{"compound": "amorphous SiO2 with 4.1×10¹⁴ OH/cm²", "system": "reaction O-H* + Hf(NMe2)4 → O-Hf(NMe2)3* + HNMe2 (Hf(NMe2)4 = tetrakis(dimethylamido)hafnium) at a full inhibitor layer of butanoic acid (bound by nPrCOOH + OH* → C4H7O2* + H2O; 3.4 per nm²), less one molecule per cell,, 10 Pa gas pressure, 1.45 nm² cell", "method": "transition-state theory on optB88-vdW//r2SCAN+rVV10", "remark": "not checked against measurements; from a constrained structure, not a true saddle; one patch of a glass that a learned potential made; the slab has a lower form; the true top may be higher; with estimated vibrations", "log10 of the rate constant of the reaction from the adsorbed state in s⁻¹ (250 °C)": 11.5}
{"compound": "amorphous HfO2 with 6.7 OH per nm²", "system": "reaction [C5H7O2]* + MoCl5 → Cl* + [C5H7O2]MoCl4* at a full inhibitor layer of acetylacetone (enol) (bound by Hacac + OH* → C5H7O2* + H2O; 3.3 per nm²), less one molecule per cell,, 1.19 nm² cell, gas at 10 Pa", "method": "transition-state theory on rev-vdW-DF2//r2SCAN+rVV10", "remark": "not checked against measurements; its electronic state is in doubt; one patch of a glass that a learned potential made; with estimated vibrations", "log10 of the rate constant of the reaction from the adsorbed state in s⁻¹ (400 °C)": 4.8}
{"compound": "amorphous Al2O3 with 7.2 OH per nm²", "system": "reaction O-H* + MoCp2H2 → O-MoH(C5H5)2* + H2 (MoCp2H2 = bis(cyclopentadienyl)dihydridomolybdenum), 1.11 nm² cell, gas at 10 Pa", "method": "transition-state theory on optB88-vdW//r2SCAN+rVV10", "remark": "r2SCAN+rVV10 missed its lab check on sticking probabilities; one patch of a glass that a learned potential made; the slab has a lower form; with estimated vibrations", "log10 of the rate constant of the reaction from the adsorbed state in s⁻¹ (250 °C)": -9.3}
{"compound": "bare W(110)", "system": "reaction [C4H7O]* + Mo(PhEt)2 → [C4H7O]Mo(PhEt)* + PhEt (Mo(PhEt)2 = bis(ethylbenzene)molybdenum) at a full inhibitor layer of butanal (bound by butanal → C4H7O* + ½ H2; 4.0 per nm²), less one molecule per cell,, 1.48 nm² cell, gas at 10 Pa", "method": "transition-state theory on rev-vdW-DF2//r2SCAN+rVV10", "remark": "not checked against measurements; from a constrained structure, not a true saddle; the true top may be higher; with estimated vibrations", "log10 of the rate constant of the reaction from the adsorbed state in s⁻¹ (250 °C)": -3.0}
{"compound": "clean Ru(0001) surface", "system": "reaction HfCl4 → HfCl3* + Cl* at a full inhibitor layer of methanesulfonic acid (bound by MeSO3H → CH3SO3* + ½ H2; 5.7 per nm²), less one molecule per cell,, 10 Pa gas pressure, 1.57 nm² cell", "method": "transition-state theory on rev-vdW-DF2//r2SCAN+rVV10", "remark": "not checked against measurements; a lower path may exist; from a constrained structure, not a true saddle; includes a rearrangement of the surface; the inhibitors move aside, over an unknown barrier; the top may be a constrained point on the way into the layer; with estimated vibrations", "log10 of the rate constant of the reaction from the adsorbed state in s⁻¹ (250 °C)": 0.8}
{"compound": "NH2/NH-terminated amorphous Si3N4 (4.3 NH2/nm², 4.3 NH/nm²)", "system": "reaction Mo(CO)6 → MoC6O6(NH2)* (in which the surface's Si-N bond parts, with what it took from the surface in brackets) at a full inhibitor layer of trichloro(propyl)silane (bound by Si(nPr)Cl3 + H* → SiC3H7Cl2* + HCl; 2.6 per nm²), less one molecule per cell,, 10 Pa gas pressure, 1.16 nm² cell", "method": "transition-state theory on optB88-vdW//r2SCAN+rVV10", "remark": "not checked against measurements; from a constrained structure, not a true saddle; its edge-sharing tetrahedra may be unusually reactive; one patch of a glass that a learned potential made; the slab has a lower form; with estimated vibrations", "log10 of the rate constant of the reaction from the adsorbed state in s⁻¹ (250 °C)": -8.1}